Calculated properties

According to DFT (r2SCAN), V_O with added F near the a-SiO2/a-InGaZnO4 interface (model 2) (distance from interface 1 into the amorphous InGaZnO4: 3.2 Å) (remark: one site in one model; a nearby site is lower; a lower state of another sort isn't counted; a lower structure may be missing; includes a wider rearrangement of the stack; not checked against measurements) has a F dissociation energy to interstitial F 7.0 Å into a-InGaZnO4, EF at the VBM of a-InGaZnO4 of 3.41 eV.